DFT results

Compound	Space group	Case	Functional	Remark	Result
h-BN	P63/mmc	Na on B's site	HSE	a charge may not be stable	highest thermodynamically stable charge state 1 e; minimum stable charge state -2 e
ZnInGaO4	No. 160	Rh-on-Ga substitution	r²SCAN with HSE06 band edges	-	highest thermodynamically stable charge state 2 e; minimum stable charge state -1 e
3R-InSe	-	Si-on-Se substitution, 3a site, CN = 3 (In), d_avg = 2.65 Å	DD-RSH-CAM	a further charge may be stable	highest thermodynamically stable charge state 0.00 e
2H-WSe2	P63/mmc	interstitial Zn	HSE	a further charge may be stable; a lower state may be missing; this method missed its lab check	highest thermodynamically stable charge state 2 e; minimum stable charge state 0.00 e